Simulation summary

crystal  symmetry  system  theory  result
scheelite-type BaWO4  I41/a  +1.2% shear strain between [110] and [001]  GGA-PBEsol  E$_{strained}$ − E$_{unstrained}$ 0.199 meV/atom; tangential stress 0.324 GPa
Hg$_{6}$ZnS$_{2}$Se$_{5}$  R3m  +2.25% shear deformation between [0001] and [1$\bar{1}$00]  HSE  E$_{strained}$ − E$_{unstrained}$ 0.699 meV/atom; tangential stress 0.361 GPa
Be$_{3}$Zn$_{2}$SeTe$_{4}$  R3m  -0.75% [11$\bar{2}$0] uniaxial strain  r²SCAN  E$_{strained}$ − E$_{unstrained}$ 0.383 meV/atom; σ$_{uniaxial}$ (tensile > 0) -0.693 GPa
Li$_{2}$NaTaS$_{4}$  P$\bar{4}$2m  +1.5% equibiaxial strain in (001)  LDA  E$_{strained}$ − E$_{unstrained}$ 1.238 meV/atom; average in-plane normal stress (+ tensile, − compressive) 0.434 GPa
MgZrN2  R-3m  -1% biaxial strain in the (0001) plane  r2SCAN+rVV10  E$_{strained}$ − E$_{unstrained}$ 4.048 meV/atom; average in-plane normal stress (+ tensile, − compressive) -5.509 GPa
K2BeGeTe4  I-4  +2% biaxial strain in the (001) plane  GGA-PBEsol  E$_{strained}$ − E$_{unstrained}$ 3.540 meV/atom; average in-plane normal stress (+ tensile, − compressive) 0.851 GPa
InGa5Bi6  P3m1  -2% biaxial strain in the (0001) plane  PET-OMAD-S (machine-learned potential)  E$_{strained}$ − E$_{unstrained}$ 5.994 meV/atom; average in-plane normal stress (+ tensile, − compressive) -1.526 GPa
MgHg$_{4}$STe$_{4}$  Imm2  -3% [001] uniaxial strain, lateral dimensions fixed  PBEsol+D3  E$_{strained}$ − E$_{unstrained}$ 4.629 meV/atom; σ$_{uniaxial}$ (tensile > 0) -1.627 GPa